Calculated properties

W2SeTe3, sheet | HSE06@PBE | computed E_gap: 1.7 eV
W3GeSi5 (Fmm2), -3% uniaxial strain along [001], other dimensions held | PBE+SOC (remark: doubtful) | density of electronic states g(E) within roughly 0.2 eV on either side of the Fermi level: 0.082 states/eV per atom